Calculations on a vacuum-separated ZrO₂ (001) slab containing 6 cation planes and constructed from the non-centrosymmetric orthorhombic structure (space group Pca2_1) (polarization along c, per 27 Å² cell: 3 H₂O on each side, 1 H⁺ removed from the positive side and added to the negative side) with r2SCAN+rVV10 (remark: not checked against measurements) yield a polar displacement in the film's middle as a share of the bulk's (along the bulk's direction) of 108 %, a polar displacement of the cations relative to the anions in the film's middle (in-plane magnitude) of 0.005 Å and a polar displacement of the cations relative to the anions in the film's middle (toward the positive face) of 0.313 Å.

Calculations on an inhibitor layer of pyridine (bound by pyridine → C5H4N* + ½ H2) on bare Pt(111) (1.67 nm² cell) with rev-vdW-DF2//r2SCAN+rVV10 (remark: r2SCAN+rVV10 missed its lab check on layers' densities and losses) yield a reaction energy per added molecule (from 0 to 0.6 per nm²) of -1.40 eV, a reaction energy per added molecule (from 0.6 to 1.2 per nm²) of -1.26 eV, a reaction energy per added molecule (from 1.2 to 1.8 per nm²) of -1.19 eV, a reaction energy per added molecule (from 1.8 to 2.4 per nm²) of -1.06 eV, a reaction energy per added molecule (from 2.4 to 3 per nm²) of -0.98 eV and a reaction energy per added molecule (from 3 to 3.6 per nm²) of -0.79 eV.

With r²SCAN, we obtain for an O atom (bonded to 1 In and 3 Zn; 2.70 Å from the defect) at an O vacancy holding one H (charge +1; as H on metal; the missing O was bonded to 2 In, 1 Ga and 1 Zn; nearest metals Ga at 1.8 Å, In at 2.2 Å, In at 2.3 Å, Zn at 2.4 Å and In at 3.6 Å) in melt-quenched amorphous InGaZnO₄ (quench rate 270 K/ps) (remark: such values missed their lab check; a learned potential made the glass) a quadrupole coupling C_Q of ¹⁷O of 3.05 MHz and a field-gradient asymmetry η of 0.37.

With r2SCAN ΔSCF on r2SCAN+rVV10 geometries, we obtain for a surface Ru atom (bonded to 6 Al and 4 Ru, and to 3 C of the adsorbate; 0.3 Å above the adsorbate-free surface's top heavy atom) beside reacted thiophene (rearranged) on bare (110) face of RuAl (at a coverage of 1.00/nm²) (remark: its lab check passed, but had no case like this; other products may be lower) a core-level Ru 3d5/2 binding-energy shift (relative to the substrate's own line) of 0.56 eV, an initial-state part of the Ru 3d5/2 shift (relative to the substrate's own line) of 0.71 eV and a final-state (screening) part of the Ru 3d5/2 shift (relative to the substrate's own line) of -0.15 eV.

Calculations on SiIOCH₃* on Si-terminated TaSi₂(101̄2) with optB88-vdW//rev-vdW-DF2 (remark: the same calculation in rev-vdW-DF2 missed its lab check; a pose with a barely broken bond is lower; some starts fell apart, so it may be short-lived) yield a formation energy (against CH4(g), H2O(g), SiH4(g), HI(g) and H2(g)) of -1.33 eV.

With ωB97M-V//ωB97X-D3(BJ), we obtain for the gas-phase dissociative ionization e⁻ + GeMe(SiH3) → Ge(SiH3) + CH3⁺ + 2 e⁻ (remark: not checked against measurements) a thermochemical threshold energy at 0 K of 12.39 eV.

Calculations on an isolated Cu adatom on W(110) with transition-state theory on r2SCAN+rVV10 (remark: this method missed its lab check on barriers) yield a rate per path of hopping in the easiest direction (25 °C) of 2.7e+06 s⁻¹, a rate per path of hopping in the easiest direction (100 °C) of 3.4e+07 s⁻¹, a rate per path of hopping in the easiest direction (250 °C) of 6.1e+08 s⁻¹ and a rate per path of hopping in the easiest direction (400 °C) of 3e+09 s⁻¹.

Calculations on interstitial H at the interfaces of Si₃N₄ on both polar surfaces of Al₀.₂₅Ga₀.₇₅N (3.6 Å into the Al0.25Ga0.75N from interface 1, the metal face, (0001), of Al0.25Ga0.75N against Si3N4, bonded to 1 N at charge +1, bonded to 1 Al + 2 Ga at charge -1) with HSE06 (remark: one site in one model; a metastable level; the H stays a proton, with its electrons on the stack's own atoms; this method missed its lab check) yield a transition level above valence band of Al0.25Ga0.75N (+1/0) of 3.43 eV, a transition level below conduction band of Al0.25Ga0.75N (+1/0) of 0.29 eV, a transition level above valence band of amorphous Si3N4 (+1/0) of 2.64 eV and a transition level below conduction band of amorphous Si3N4 (+1/0) of 1.81 eV.

Calculations on the first transition state in the aqueous cleavage of the Si-C bond of Si(OH)3-CH2CH2SiH3 (a cluster model of SiC or SiCO) by HF (3 further explicit waters, etchant at 1 mol/L, associative path; at this point: Si-F forms and H transfer) with B3LYP-D4/C-PCM yield a Si-C distance (bond to the leaving group) of 1.880 Å, a magnitude of the imaginary frequency of 136 cm-1, a Si-F distance (forming bond) of 2.082 Å and an angle between the forming bond and the bond to the leaving group of 85 degrees.

Calculations on w-GaN:Fe with Fe at 8.33% of cation sites (0 GPa, Ga₄₄Fe₄N₄₈ quasirandom supercell, single configuration, one polar domain) with PBEsol (remark: not checked against measurements; the gap is narrow, which makes responses unsure) yield an elastic constant C11 of 331 GPa, an elastic constant C12 of 130 GPa, an elastic constant C13 of 99 GPa, an elastic constant C33 of 366 GPa and an elastic constant C44 of 86 GPa.

With PBE0-D3(BJ)//ωB97X-D3(BJ), we obtain for the dissociative attachment of a free electron to InFBr (gas phase, products InBr⁻ and F) (remark: not checked against measurements) a thermochemical threshold energy at 0 K of 2.13 eV.

With r2SCAN with semicore states, we obtain for the 96 O atoms in amorphous indium gallium zinc oxide with an atomic ratio of In:Ga:Zn = 1:3:2 (pristine, quenched model 4) (remark: such values missed their lab check; a learned potential made the glass) a mean size of the quadrupole coupling C_Q of ¹⁷O (over all) of 4.43 MHz, a mean size of the quadrupole coupling C_Q of ¹⁷O (over the 69 bonded to 3 metals) of 5.12 MHz and a mean size of the quadrupole coupling C_Q of ¹⁷O (over the 27 bonded to 4 metals) of 2.67 MHz.

With r2SCAN-D4//ωB97X-D3(BJ), we obtain for the gas-phase dissociative ionization e⁻ + SiPh(OMe)3 → SiPh(OMe)2 + OCH3⁺ (rearranged) + 2 e⁻ (remark: not checked against measurements) a thermochemical threshold energy at 0 K of 12.33 eV.

Calculations on monoclinic (P21/c) Hf₀.₅Zr₀.₅O₂ with Al on 3.12% and Ga on 3.12% of cation sites and compensating vacancies on 1.56% of O sites (zero pressure, one Hf₁₅Zr₁₅AlGaO₆₃ SQS) with r2SCAN+rVV10 yield a density of 7.760 g/cm³ and an effective polar phonon frequency of 345 cm-1.

Calculations on a C atom (bonded to H and 2 C, and to Al of the surface) of intact adsorbed ZrCp(NMe2)3 on clean (0001)-oriented α-Al₂O₃ surface (at a coverage of 0.73/nm²) with HSE06 ΔSCF on r2SCAN+rVV10 geometries (remark: its lab check passed, but had no case like this; partly dissociated, with a bond stretched by over 18%; at best metastable, as a reacted form is lower) yield a core-level C 1s binding energy (from the vacuum level of the adsorbate-free surface, calibrated to one measured line) of 289.40 eV.

Calculations on an F atom (bonded to Si of the surface) of reacted HF (split into F (on Si) and H (on Si)) on bare, unpassivated NiSi(010) (space group No. 62, Pnma setting, b shortest) (at a coverage of 0.89/nm²) with RPBE ΔSCF on r2SCAN+rVV10 geometries (remark: its lab check passed, but had no case like this; the thin slab distorts; the surface is metastable, as it has a lower form; other products may be lower) yield a core-level F 1s binding energy (from the Fermi level, calibrated to one measured line) of 685.00 eV.

Calculations on the Ni_Mo substitutional defect in the outermost plane of the stepped Mo(321) facet with rev-vdW-DF2 yield a height of Ni above the clean surface's top atoms of -0.18 Å, a displacement of Ni from the lattice site of 0.18 Å, a distance from Ni to the nearest Mo of 2.42 Å, a Bader charge of Ni of -0.52 e and a largest displacement of a host atom of 0.07 Å.

With rev-vdW-DF2//r2SCAN+rVV10, we obtain for the etch step *RuO + *O → RuO2(g) (the Ru is an adatom, and takes O from the terrace) on Ru(0001) with a terrace O coverage of 1.0 nm⁻² (1.01 nm² slab cell) (remark: not checked against measurements; a higher saddle may lie on the way; a structure isn't fully relaxed; its electronic state is in doubt; the open-shell product is less sure; the saddle may be that of another motion) an overall barrier (largest rise from any state to a later one, desorption included) of 5.18 eV.

With r2SCAN ΔSCF, we obtain for a Hf atom (bonded to 6 O at 2.01 to 2.30 Å; 3.1 Å into the monoclinic HfO2(001) from the electrode's outer plane) in a stack of TaN(001)/monoclinic HfO₂(001)/TaN(001) (remark: atoms' shifts narrowly missed their lab check; one small model of the interface; the stack has a lower, rebuilt form; a final state screened by an electron from the metal, up to 1 eV under the poorly screened one; the oxide's binding energies are probably too high) a difference of the Hf 4f binding energy from that of gaseous HfF4 (the solid's counted from the Fermi level, and the gas's from the vacuum level) of -8.36 eV.

With r2SCAN-D4//ωB97X-D3(BJ), we obtain for the reactant complex of the gas-phase reaction C6H5NH2 + cyclo[OSiH2OSiH2] → C6H5NHSiH2OSiH2OH (singlet; second reactant: a molecular model of a siloxane ring of two Si; surface modeled: silica) (remark: not checked against measurements) an enthalpy at 298 K relative to the separated reactants of -37.5 kJ/mol.

With B3LYP-D4/C-PCM, we obtain for the second intermediate in the aqueous cleavage of the Ge-H bond of Ge(GeH3)F2-H (a cluster model of germanium) by F⁻ (3 further explicit waters, etchant at 1 mol/L, associative path; at this point: adduct) a Ge-H distance (bond to the leaving group) of 1.569 Å, a Ge-O distance (new bond) of 2.255 Å and an angle between the new bond and the bond to the leaving group of 85 degrees.

With r²SCAN, we obtain for an In atom (neighbours O at 2.10, 2.13, 2.15, 2.20 and 2.33 Å; nearest metal Ga at 3.14 Å; 2.56 Å from the defect) at an O vacancy (charge +1; the missing O was bonded to 2 In and 1 Ga; nearest metals Ga at 1.6 Å, In at 2.5 Å, In at 2.6 Å, Zn at 2.9 Å and Ga at 2.9 Å) in amorphous In-Ga-Zn oxide (In:Ga:Zn = 2:3:1) (remark: a learned potential made the glass; this form is never the stable one in HSE06) a net s spin on the atom (in its PAW sphere) of 0.020 electrons, a net p spin on the atom (in its PAW sphere) of 0.019 electrons and a net d spin on the atom (in its PAW sphere) of 0.010 electrons.

With DLPNO-CCSD(T)/CBS//B3LYP-D4 plus ωB97M-V/SMD solvation, we obtain for HF-induced Si–Si bond scission in the silicon model cluster Si(SiH₃)₂(OH)–SiH₃ in the aqueous phase (explicit solvation by 2 further H2O, 1 mol dm⁻³ etchant, by an associative mechanism) (remark: this method missed its lab check; the change with temperature is unreliable) a log10 of the Eyring rate per bond in s⁻¹ (80 °C, 1 mol/L of etchant) of -6.5.

Calculations on a surface Ir atom (bonded to 9 Ir, and to Cl of the adsorbate; 1.2 Å below the adsorbate-free surface's top heavy atom; one of 2 alike) beside intact adsorbed TiCl4 on Ir(111)-(2×2) with 0.25 ML of O in fcc sites (at a coverage of 0.98/nm²) with r2SCAN ΔSCF on r2SCAN+rVV10 geometries (remark: its lab check passed, but had no case like this) yield a core-level Ir 4f7/2 binding energy (from the Fermi level, calibrated to one measured line) of 60.49 eV, a core-level Ir 4f7/2 binding-energy shift (relative to the substrate's own line) of -0.32 eV, an initial-state part of the Ir 4f7/2 shift (relative to the substrate's own line) of -0.38 eV and a final-state (screening) part of the Ir 4f7/2 shift (relative to the substrate's own line) of 0.06 eV.